First-principles data

* C$_5$Si$_2$ (space group Pna2$_1$): r²SCAN K$_0$ 54 GPa
* BrF$_2$V (space group C2/m), temperature: 300: Boltzmann equation in r²SCAN+U+rVV10 vdW-corrected r2SCAN+U average fractional phonon linewidth at 300 K 3.3 %, coherence fraction κ$_C$/κ$_L$ at 300 K (r2SCAN+U, BTE) 4.88 %
* Re2Mn3Be (space group Cmcm): r²SCAN total magnetic moment per atom 0.00 Bohr magnetons per atom
* Ga$_4$P$_4$SZn (space group R3m): HSE total magnetic moment per atom 0.00 Bohr magnetons per atom